- Be3ZnS2Se2 (space group P3m1, no. 156): PBEsol hole effective mass (harmonic mean over directions) 0.498 m₀
- c-boron monoarsenide: r2SCAN hole effective mass (harmonic mean over directions) 0.220 m₀
- Mg6CdZnO8 (space group P4/mmm, no. 123): GLLB-SC hole effective mass (harmonic mean over directions) 0.660 m₀
- ZrTi3O8 (space group P1), +1% biaxial strain in the (001) plane, other dimensions held: GFN1-xTB (tight binding) (remark: doubtful: it relaxed to a cell whose proportions differ from the given one's by over 8%) hole effective mass (harmonic mean over directions) 1.509 m₀, strain energy 1.170 meV per atom, average in-plane stress (σxx + σyy)/2 (tensile > 0) 1.459 GPa
- In6GaAlN8 (space group P3m1, no. 156), ε_[0001] = -1.5%, uniaxial: PBE+D4 hole effective mass (harmonic mean over directions) 0.177 m₀
- InGa2AlO6 (space group R3), +2% biaxial strain in the (0001) plane: PBE (remark: doubtful) hole effective mass (harmonic mean over directions) 1.610 m₀
- In5ScN6 (space group R3): r2SCAN hole effective mass (harmonic mean over directions) 0.379 m₀
- Zr2TiSiO8 (space group Cmmm, no. 65), -3% uniaxial deformation along [100], cell otherwise fixed: r2SCAN hole effective mass (harmonic mean over directions) 1.916 m₀, strain energy 15.95 meV per atom, uniaxial stress σ (positive in tension) -16.14 GPa
- MoSSe (space group P-6m2, no. 187): PBE+rVV10L hole effective mass (harmonic mean over directions) 0.904 m₀
- Ag2SeBr6 (space group Fm-3m): PBE (remark: doubtful) hole effective mass (harmonic mean over directions) 1.065 m₀
- HfTiO4 (space group P-421m), -1% uniaxial strain along [100]: rev-vdW-DF2 hole effective mass (harmonic mean over directions) 2.204 m₀, strain energy 0.474 meV per atom, uniaxial stress σ (positive in tension) -1.351 GPa
- cubic potassium tetrahydridoborate (space group F-43m, no. 216), ε_[110] = -2%, uniaxial: r2SCAN hole effective mass (harmonic mean over directions) 1.536 m₀, strain energy 0.445 meV per atom, uniaxial stress σ (positive in tension) -0.499 GPa
- Ba3SrTa2O9 (space group P-3m1, no. 164), +2% (11-20) biaxial strain: r2SCAN+rVV10 hole effective mass (harmonic mean over directions) 1.721 m₀
- MgCdSnGeO6 (space group R3, no. 146): PBEsol hole effective mass (harmonic mean over directions) 1.944 m₀
- Sc2InAlGaN5 (space group Cm, no. 8): PBE hole effective mass (harmonic mean over directions) 0.496 m₀
- Cs2S3 (space group Cmc21), +3.6% shear strain between [010] and [001]: r2SCAN hole effective mass (harmonic mean over directions) 3.724 m₀, strain energy 0.898 meV per atom, σ_shear 0.227 GPa
- SnGeO2 (space group P4/nmm, no. 129), +0.8% (001) biaxial strain: rev-vdW-DF2 (remark: doubtful) hole effective mass (harmonic mean over directions) 1.026 m₀
- SiGe (space group C2/m, no. 12), +0.75% (100) biaxial strain: GFN1-xTB (tight binding) hole effective mass (harmonic mean over directions) 0.158 m₀, strain energy 1.218 meV per atom, average in-plane stress (σxx + σyy)/2 (tensile > 0) 1.114 GPa
- barium fluorohydride (BaHF) (space group F-43m, no. 216): LAK (remark: doubtful) hole effective mass (harmonic mean over directions) 7.518 m₀
- ZnZrBr6 (space group R-3, no. 148): PBEsol hole effective mass (harmonic mean over directions) 0.668 m₀
- ZrSn3S8 (space group R-3m): PBEsol hole effective mass (harmonic mean over directions) 0.842 m₀
- beta-gallium monoselenide (space group P6_3/mmc, no. 194): PBE+D3(BJ) hole effective mass (harmonic mean over directions) 0.217 m₀; vs observed: hole mass 0.2 m_e (hexagonal, along c)
- NaSr2O6Cl (space group Fm-3m, no. 225): PBEsol (remark: doubtful) hole effective mass (harmonic mean over directions) 1.469 m₀
- LuAl3O6 (space group R3), +1.5% biaxial strain in the (11-20) plane: PBE+D3 (remark: doubtful) hole effective mass (harmonic mean over directions) 2.350 m₀
- GeSi2 (space group C2/c, no. 15): PBEsol hole effective mass (harmonic mean over directions) 0.196 m₀
- Li2BiNbO6 (space group R-3, no. 148): r2SCAN hole effective mass (harmonic mean over directions) 2.114 m₀
- Sn2GeSi3N8 (space group Pm): LDA hole effective mass (harmonic mean over directions) 1.947 m₀
- Sc3YGa2N6 (space group Cm): PBE hole effective mass (harmonic mean over directions) 0.884 m₀
- MgZnO2 (space group Pm, no. 6), -1% (010) biaxial strain: PBE hole effective mass (harmonic mean over directions) 0.933 m₀, strain energy 1.508 meV per atom, average in-plane stress (σxx + σyy)/2 (tensile > 0) -1.689 GPa
- InGaO3 (space group Cm, no. 8), ε_[010] = +1.5%, uniaxial: PBEsol hole effective mass (harmonic mean over directions) 1.931 m₀, strain energy 1.632 meV per atom, uniaxial stress σ (positive in tension) 3.090 GPa
- WMo3Te8 (space group Pmm2, no. 25): rev-vdW-DF2 (remark: doubtful) hole effective mass (harmonic mean over directions) 1.519 m₀
- caesium bromide (CsBr) (space group Pm-3m, no. 221), at the lattice parameters of TlBr: WC hole effective mass (harmonic mean over directions) 0.705 m₀